compound	symmetry	system	functional	remark	result
BiBr3	-	isolated sheet	PBEsol	-	electron affinity χ 4.20 eV
GeSi2	Cm	point defect Ge(Si)⁰ (site 3 of 5), germanium-rich, 36 atoms/cell	PBEsol	-	formation enthalpy 0.04 eV
inverse spinel TiMg2O4	Imma	point defect Ag(Mg) (4-fold site), site fraction 1/8	PBE	-	cell length a 6.032 Å; unit-cell edge length b 6.025 Å; unit-cell edge length c 8.694 Å; doped-site bond distance d_avg, averaged over the 4 nearest neighbours 2.157 Å; per-atom volume change ΔV/V_0 2.710 %
AlH3(010) slab	Pnnm	7.3 Å slab	PBEsol	doubtful: the cells may differ in a second way, such as a distortion that only some of them made, so their differences needn't come from the stated change	electron affinity χ 4.39 eV
Na2Au	I4/mcm	-	r²SCAN+SOC	doubtful: it includes the strain energy of another functional's geometry	formation energy per atom -0.27 eV/atom
In2GaAs3	Imm2	(100) surface, 6.3 Å film	SevenNet-l3i5 (machine-learned potential)	-	surface energy σ 0.47 J m⁻²
B19 IrW(001) slab	-	14.6 Å slab	PBE	-	electron work function 5.08 eV
ordered InSe0.5S0.5	P-3m1	isolated sheet, 3L	PBE	doubtful	valence band maximum below the vacuum level 5.97 eV
NbTaMgO6(100) slab	P-421m	4.7 Å slab	vdW-DF-cx	-	valence band maximum below the vacuum level 7.82 eV
Ga2InAs3(100) slab	Imm2	8.1 Å slab	PBE	doubtful: the cell isn't fully relaxed	calculated band gap 1.00 eV
AlMo3C2	P63/mmc	point defect Pb(Al), with 12.5% lead	r²SCAN	doubtful: the cells may differ in a second way, such as a distortion that only some of them made, so their differences needn't come from the stated change	density of states N(E) averaged over approximately E_F ± 0.4 eV 0.575 states/eV per atom
PbAu2P2	Cmcm	point defect P(Au)⁰ (3-fold site), relative to the pure elements, supercell of 30 atoms	PBEsol	-	formation enthalpy 0.98 eV